Compound & System & Functional & Remark & ¹⁷O isotropic hyperfine coupling constant [MHz] & Anisotropic ¹⁷O hyperfine coupling constant b (A∥ = a + 2b) [MHz] \\
\hline
monoclinic HfO$_2$ & substitutional W impurity at the Hf site complexed with a substitutional La impurity at the Hf site, charge -1, spin 1, about C1 symmetry, nucleus: O with 1 W at 2.00 Å, 1 Hf at 2.03 Å and 1 La at 2.41 Å, 2.0 Å from the atom with the most spin & r²SCAN on HSE06 geometries & in a test radical the isotropic part was over 25% off the all-electron value & -3.28 & -2.41 \\